Calculated properties

compound, space group, case, functional, remark, result
tetragonal LiAuMoO4, I-4, -, LDA, doubtful: it relaxed to a cell whose proportions differ from the given one's by over 8%, heat of formation -1.7 eV atom⁻¹
rock-salt CrC, -, +1.6% biaxial strain in the (110) plane, revTPSS, -, D(E) averaged from about 0.2 eV below to about 0.2 eV above EF 0.739 states/eV per atom; mean carrier speed at the Fermi energy 2.487 10⁵ m/s; spin polarization around the Fermi energy 61.49 %; maximum local spin moment 1.867 Bohr magnetons
rhombohedral In4GaPAs4, R3m, +1.5% biaxial strain in the (0001) plane, PET-OMat-S (machine-learned potential), -, energy difference ΔE with respect to the unstrained lattice 4.259 meV atom⁻¹; average of the two in-plane principal stresses (tension taken as positive) 1.580 GPa
trigonal YScAlN3, P3m1, +1.6% uniaxial strain along [1-100], r²SCAN, -, volume per atom 12 Å3/atom
orthorhombic V5Zn, Cmmm, -, SOGGA11, -, volume per atom 14 Å3/atom
In6GaP2As5, R3m, -, HSE06, -, theoretical smallest valence-to-conduction band gap at the same k-point 0.389 eV
FeCuC5N6O, I4mm, "+2.4% biaxial strain in the (001) plane, other dimensions held", r2SCAN+rVV10, -, magnetization M 0.1 μ_B/atom
tetragonal Pd2CuIn, P4/mmm, -, r²SCAN, -, volume per atom 15 Å3/atom
orthorhombic K2VCl3F, Immm, -, HSE06, not the ground state, magnetization M 0.4 μ_B/atom
Sc5InN6, Pmmm, -, HSE06, -, theoretical bandgap 1.5 eV
TeAsF, P3m1, -, BEEF-vdW, -, theoretical smallest valence-to-conduction band gap at the same k-point 1.451 eV
tetragonal MgYScAu2, I-4m2, -, HISS, -, D(E) averaged from about 0.2 eV below to about 0.2 eV above EF 0.621 states/eV per atom
monoclinic ordered Sr0.5Ca0.5O2, C2, -1.5% biaxial strain in the (001) plane, PET-OMat-S (machine-learned potential), -, energy difference ΔE with respect to the unstrained lattice 2.725 meV atom⁻¹; average of the two in-plane principal stresses (tension taken as positive) -2.050 GPa
cubic Sc3WO, Pm-3m, -, r2SCAN+D3(BJ), -, volume per atom 16 Å3/atom
trigonal InAl2P2As, P3m1, -, WC, -, theoretical smallest valence-to-conduction band gap at the same k-point 1.619 eV
TiBiS2, P-6m2, -, GGA-PBEsol, -, theoretical bandgap 0.0 eV
trigonal Ti2MoRu9, P-3m1, -, HSE06, -, volume per atom 14 Å3/atom
tetragonal RhPdZnAl, P4mm, -, GGA-PBEsol, -, intrinsic resistivity at 300 K 7 uOhm cm
hexagonal TiN, P63/mmc, -, HSE12, -, D(E) averaged from about 0.4 eV below to about 0.4 eV above EF 0.197 states/eV per atom
orthorhombic ordered Ge0.5Sn0.5S, Amm2, -, r2SCAN+rVV10, without LO-TO splitting, highest optical phonon frequency at Γ 302 1/cm
B3GaN4, P3m1, -, SevenNet-0 (machine-learned potential), without LO-TO splitting, highest optical phonon frequency at Γ 1133 1/cm
tetragonal LaTaN2S, P4mm, -, GGA-PBEsol, -, volume per atom 18 Å3/atom
Si2CGe, P63mc, -, PET-MAD-S 1.6 (machine-learned potential), -, lowest zone-centre optic mode frequency (negative when imaginary) 78.89 1/cm
tetragonal K2BrClF2, I4mm, -, vdW-DF-cx, -, theoretical bandgap 2.4 eV